ScVO3 (space group R3c, #161) was studied in DFT-PBEsol, where its bulk modulus equals 208 GPa.

Within MACE-MPA-0 (machine-learned potential), ordered Mg0.25Hg0.75S (space group I-42m, #121) is found to have a bulk modulus of 50 GPa.

Within DFT-HSE06, ordered Ti0.5Zr0.5Cu (space group P4mm, #99) is found to have a bulk modulus of 126 GPa.

Be3HgS3Se (space group R3m, #160) was studied in PET-MAD-S 1.6+D3(BJ) (machine-learned potential), where its bulk modulus equals 80 GPa.

Within DFT-PBEsol, LuTaN2 (space group P63/mmc, #194) is found to have a bulk modulus of 278 GPa.

Within GFN1-xTB (tight binding), Ga4P2AsSb (space group P-4m2, #115) is found to have a bulk modulus of 63 GPa.

Within SevenNet-l3i5 (machine-learned potential), ordered BaS0.25Se0.75 (space group R-3m, #166) is found to have a bulk modulus of 35 GPa.

Within PET-OMat-S (machine-learned potential), Ga6N2P2BiSb (space group P1, #1) is found to have a bulk modulus of 73 GPa.